Q: What does ωB97X-D3(BJ) give for Pt(CH2CHCH2)2 + CH3OH → Pt(CH2CHCH2)(CH3O) + CH3CHCH2 (gas-phase protonolysis)?
A: The d(H–C) of the new bond in the second product is 1.10 Å and the Mayer bond order of the new H-C bond in the second product is 0.96.

Q: What does ωB97X-D3(BJ) give for the product complex of the gas-phase reaction HfCp2Cl2 + HOSiH2OSiH2OH → Hf(OSiH2OSiH2OH)CpCl2 + CpH (singlet; second reactant: a molecular model of a pair of neighbouring silanols; surface modeled: silica)?
A: The d(H–C) for the bond formed by the reaction is 1.10 Å and the Mayer bond order (MBO) of the H–C bond created during the reaction is 0.91.

Q: What does ωB97X-D3(BJ) give for the gas-phase reaction Ru(dmpd)2 + Si(NH2)4 → Ru(NHSi(NH2)3)(dmpd) + Hdmpd (second reactant: a molecular model of an amino group; surface modeled: silicon nitride; Hdmpd: 2,4-dimethyl-1,3-pentadiene, dmpd: 2,4-dimethylpentadienyl)?
A: The d(H–C) of the new bond in the second product is 1.10 Å and the Mayer bond order of the new H-C bond in the second product is 0.96.

Task: estimate the ωB97X-D3(BJ) result for the post-reaction complex of the gas-phase protolysis Rh(CH2CHCH2)(CO)2 + HCl → RhCl(CO)2 + CH3CHCH2 (singlet spin state).
Answer: d(H–C) for the bond formed by the reaction 1.10 Å and Mayer bond order (MBO) of the H–C bond created during the reaction 0.96